Computed values

## neutral Ga atom interacting with a neutral Au atom in vacuum, spin-polarized (unrestricted), lowest state found
scalar-relativistic MP2 results
remark: unlike r2SCAN's
N↑ − N↓ at 1.2 Å separation: 0.00

## an isolated pair of neutral I and Xe atoms, lowest electronic state found, spin-unrestricted
scalar-relativistic LDA results
remark: unlike r2SCAN's
N↑ − N↓ at 0.6 Å separation: 3

## an isolated pair of neutral K and Y atoms, lowest electronic state found, spin-unrestricted
scalar-relativistic r2SCAN results
N↑ − N↓ at 1.4 Å separation: 2
N↑ − N↓ at 1.5 Å separation: 2
N↑ − N↓ at 1.6 Å separation: 2
N↑ − N↓ at 1.8 Å separation: 2
N↑ − N↓ at 2 Å separation: 2
N↑ − N↓ at 2.2 Å separation: 2

## an isolated pair of neutral Se and Re atoms, lowest electronic state found, spin-unrestricted
scalar-relativistic r2SCAN results
N↑ − N↓ at 1.4 Å separation: 1
N↑ − N↓ at 1.5 Å separation: 1
N↑ − N↓ at 1.6 Å separation: 1
N↑ − N↓ at 1.8 Å separation: 3
N↑ − N↓ at 2 Å separation: 5
N↑ − N↓ at 2.2 Å separation: 5